Computed values

According to HSE06 on r2SCAN+rVV10 geometries, brookite TiO2 with 4 Si for Ti in 8 formula units (one quasi-random cell, stress-free, space group P1) (remark: not checked against measurements; the brookite cell's phonons weren't tested) has a theoretical band gap of 4.19 eV.
At the HSE06 level, monoclinic (P21/c) Hf0.75Zr0.25O2 with uncompensated vacancies on 4.69% of the O sites (stress-free, one quasi-random Hf24Zr8O61 cell) (remark: not checked against measurements) shows a theoretical band gap (counting any defect levels) of 1.64 eV.
At the LDA level, layered hexagonal Al₀.₇₅Sc₀.₂₅N with Hf donors on 18.8% of the cation sublattice and compensating metal-site vacancies on 6.25% of it, flat layers imposed (stress-free, one quasi-random Al24Sc12Hf9N48 cell) (remark: the same calculation in HSE06 missed its lab check) shows a theoretical band gap (counting any defect levels) of 1.46 eV.
At the HSE06 on r2SCAN+rVV10 geometries level, MgO in the rock-salt structure with Be occupying 12 of the 16 Mg sites in the cell (lowest arrangement found, stress-free, space group I4132) (remark: not checked against measurements; the rock-salt cell is probably only metastable; the structure is a saddle, not a minimum) shows a theoretical band gap of 8.59 eV.
At the r2SCAN+rVV10 level, tetragonal (P42/nmc) ZrO₂:Sr with Sr at a cation-site fraction of 3.12% and compensating V_O at an O-site fraction of 1.56% (clamped to the polar phase's (001) plane at -2% biaxial strain, in its own lowest orientation, one quasi-random Zr31SrO63 cell) (remark: not checked against measurements) shows a theoretical band gap (counting any defect levels) of 4.33 eV.
According to HSE06 on r2SCAN+rVV10 geometries, the antipolar Pbca phase of ZrO₂ with Y substituted on 6.25% of the cation sites and 1.56% of the O sites vacant for charge compensation (clamped to the polar phase's (111) plane at +2% biaxial strain, in its own lowest orientation, one quasi-random Zr30Y2O63 cell) (remark: not checked against measurements) has a theoretical band gap (counting any defect levels) of 5.09 eV.
At the HSE06 on r2SCAN+rVV10 geometries level, wurtzite GaN co-doped with Mg (4.17% of cation sites) and Si (4.17% of cation sites) (stress-free, one quasi-random Ga44Mg2Si2N48 cell) (remark: this method missed its lab check) shows a theoretical band gap (counting any defect levels) of 3.30 eV.
According to HSE06 on r2SCAN+rVV10 geometries, calcium-doped Hf₀.₅Zr₀.₅O₂ in the polar Pca2_1 phase, Ca on 3.12% of cation sites with compensating V_O on 1.56% of O sites ((001) film at -2% biaxial strain, one quasi-random Zr16Hf15CaO63 cell, lowest unconstrained path found for polarization reversal in 32 formula units) has a theoretical band gap (at the transition state) of 5.33 eV.
According to HSE06 on r2SCAN+rVV10 geometries, La,F-codoped polar orthorhombic Hf₀.₅Zr₀.₅O₂ (Pca2₁) with La on 6.25% of cation sites and F on 3.12% of anion sites (stress-free, one quasi-random Hf15Zr15La2O62F2 cell, uniform polarization reversal through the tetragonal structure) has a theoretical band gap (at the transition state) of 5.83 eV.
At the r2SCAN+rVV10 level, zinc blende GaN with compensating cation and N vacancies on 2.08% and 2.08% of their respective sites (stress-free, Ga47N47 cell) (remark: the same calculation in HSE06 missed its lab check; a structure wasn't relaxed in its final electronic state) shows a theoretical band gap (counting any defect levels) of 0.31 eV.
At the HSE06 on r2SCAN+rVV10 geometries level, Ce-doped antipolar orthorhombic Pbca Hf₀.₅Zr₀.₅O₂ with 3.12% of the cation sites occupied by Ce (stress-free, one quasi-random Zr16Hf15CeO64 cell) (remark: not checked against measurements) shows a theoretical band gap (counting any defect levels) of 4.16 eV.
According to HSE06, lead-doped ZrO₂ in the polar Pca2_1 phase, Pb on 3.12% of cation sites with compensating V_O on 1.56% of O sites (stress-free, one quasi-random Zr31PbO63 cell) (remark: not checked against measurements) has a theoretical band gap (counting any defect levels) of 4.21 eV.